| Compound | Space group | System | Method | Result | observed |
|---|---|---|---|---|---|
| Cu2CSe3 | Imma | - | r2SCAN+rVV10 | ρ 5.45 g/cm3; energy relative to competing phases 325 meV/atom; cohesive energy Ec 3.82 eV atom⁻¹; Fermi-level density of states 0.23 per eV per atom | - |
| Fe4SnSe3S2 | I4/mmm | - | r2SCAN+rVV10 | ρ 5.04 g/cm3; energy relative to competing phases 70 meV/atom; cohesive energy Ec 4.13 eV atom⁻¹; Fermi-level density of states 0.27 per eV per atom | - |
| 1T-vanadium diselenide | - | - | r2SCAN+rVV10 | ρ 5.63 g/cm3; energy relative to competing phases 11 meV/atom; cohesive energy Ec 4.29 eV atom⁻¹; Fermi-level density of states 0.45 per eV per atom | - |
| Y2FeS5 | P21 | - | r2SCAN+rVV10 | ρ 4.34 g/cm3; energy relative to competing phases 58 meV/atom; cohesive energy Ec 5.30 eV atom⁻¹; Fermi-level density of states 0.09 per eV per atom | - |
| HfFe3Ag2As4 | P21/m | - | r2SCAN+rVV10 | ρ 8.57 g/cm3; energy relative to competing phases 77 meV/atom; cohesive energy Ec 4.25 eV atom⁻¹; Fermi-level density of states 0.43 per eV per atom | - |
| Mn2GeTaSe6 | P3 | - | r2SCAN+rVV10 | ρ 6.18 g/cm3; energy relative to competing phases 55 meV/atom; cohesive energy Ec 4.24 eV atom⁻¹; Fermi-level density of states 0.30 per eV per atom | - |
| AgPtAuO2 | C2/m | - | r2SCAN | ρ 12.47 g/cm3; energy relative to competing phases 45 meV/atom; cohesive energy Ec 3.90 eV atom⁻¹; Fermi-level density of states 0.07 per eV per atom | - |
| V2NiH6 | C2/m | - | r2SCAN | ρ 4.91 g/cm3; energy relative to competing phases 50 meV/atom; cohesive energy Ec 3.25 eV atom⁻¹; Fermi-level density of states 0.24 per eV per atom | - |
| MgVSiO4 | Imma | - | r2SCAN+U | ρ 4.00 g/cm3; energy relative to competing phases 32 meV/atom | - |
| TbInS3 | Cmcm | spin polarization neglected | r2SCAN+rVV10 | ρ 5.83 g/cm3 | - |
| Fe3Co3Si2 | R3m | - | r2SCAN | ρ 7.66 g/cm3; energy relative to competing phases -2 meV/atom; cohesive energy Ec 5.07 eV atom⁻¹; Fermi-level density of states 0.18 per eV per atom | - |
| Na2SiH6 | P-3m1 | - | r2SCAN | ρ 1.57 g/cm3; energy relative to competing phases -4 meV/atom; cohesive energy Ec 2.45 eV atom⁻¹ | - |
| SrMo2O5 | Cccm | - | r2SCAN | ρ 6.39 g/cm3; energy relative to competing phases 91 meV/atom; cohesive energy Ec 5.82 eV atom⁻¹; Fermi-level density of states 0.25 per eV per atom | - |
| InSi3N5 | Imm2 | - | r2SCAN | ρ 4.20 g/cm3; energy relative to competing phases 170 meV/atom; cohesive energy Ec 5.33 eV atom⁻¹ | - |
| ordered Hg0.5Zn0.5F2 | Cmc21 | - | r2SCAN | ρ 7.08 g/cm3; cohesive energy Ec 2.89 eV atom⁻¹ | - |
| AlTa3N6 | R-3 | - | r2SCAN | ρ 9.87 g/cm3; energy relative to competing phases 53 meV/atom; cohesive energy Ec 6.91 eV atom⁻¹ | - |
| ZrWMoO7 | P-1 | - | r2SCAN+rVV10 | ρ 6.81 g/cm3; energy relative to competing phases 31 meV/atom; cohesive energy Ec 6.72 eV atom⁻¹; Fermi-level density of states 0.06 per eV per atom | - |
| YMg3AsP2 | P63mc | - | r2SCAN+rVV10 | ρ 3.14 g/cm3; energy relative to competing phases 47 meV/atom; cohesive energy Ec 3.91 eV atom⁻¹ | - |
| Fe3Zn3As4 | Pmm2 | - | r2SCAN+rVV10 | ρ 6.53 g/cm3; energy relative to competing phases 84 meV/atom; cohesive energy Ec 3.28 eV atom⁻¹; Fermi-level density of states 0.29 per eV per atom | - |
| TlGaO3 | R-3 | - | r2SCAN | ρ 9.02 g/cm3; energy relative to competing phases 51 meV/atom; cohesive energy Ec 4.07 eV atom⁻¹ | - |
| Mo2Mn3Si | P63/mmc | - | PBEsol | ρ 8.68 g/cm3; energy relative to competing phases 4 meV/atom; Fermi-level density of states 1.09 per eV per atom | - |
| Na4Sn2OsVO12 | P-1 | - | r2SCAN | ρ 5.67 g/cm3; energy relative to competing phases 123 meV/atom; cohesive energy Ec 4.67 eV atom⁻¹ | - |
| KAgFeF6 | I-4 | - | r2SCAN+U | ρ 3.74 g/cm3; energy relative to competing phases 34 meV/atom | - |
| MgSn2P2 | P-3m1 | - | r2SCAN+rVV10 | ρ 4.83 g/cm3; cohesive energy Ec 3.43 eV atom⁻¹; Fermi-level density of states 0.19 per eV per atom | - |
| Al2Si | P4/mmm | - | r2SCAN | ρ 2.53 g/cm3; energy relative to competing phases 203 meV/atom; cohesive energy Ec 3.75 eV atom⁻¹; Fermi-level density of states 0.34 per eV per atom | - |
| CaScCF | P4/nmm | - | r2SCAN | ρ 3.34 g/cm3; energy relative to competing phases 185 meV/atom; cohesive energy Ec 5.37 eV atom⁻¹; Fermi-level density of states 0.16 per eV per atom | - |
| W2Mo6OsC9 | P-62m | - | r2SCAN | ρ 11.13 g/cm3; energy relative to competing phases 47 meV/atom; cohesive energy Ec 7.12 eV atom⁻¹; Fermi-level density of states 0.17 per eV per atom | - |
| GdCu3O3 | Pnna | - | r2SCAN | ρ 6.79 g/cm3; energy relative to competing phases 30 meV/atom; cohesive energy Ec 5.09 eV atom⁻¹ | - |
| LaMg3N3 | Pnma | - | r2SCAN | ρ 4.36 g/cm3; energy relative to competing phases 125 meV/atom; cohesive energy Ec 4.32 eV atom⁻¹ | - |
| V8C7 | Fmmm | spin polarization neglected | r2SCAN | ρ 5.75 g/cm3; cohesive energy Ec 6.64 eV atom⁻¹; Fermi-level density of states 0.628 per eV per atom | V8C7 (cubic, P4332): density 5480 kg/m³ |
| Nb2SiO5 | P-1 | - | r2SCAN | ρ 4.91 g/cm3; energy relative to competing phases 64 meV/atom; cohesive energy Ec 6.65 eV atom⁻¹ | - |
| Ru4B | P-6m2 | - | r2SCAN | ρ 11.35 g/cm3; energy relative to competing phases 38 meV/atom; cohesive energy Ec 6.38 eV atom⁻¹; Fermi-level density of states 0.59 per eV per atom | - |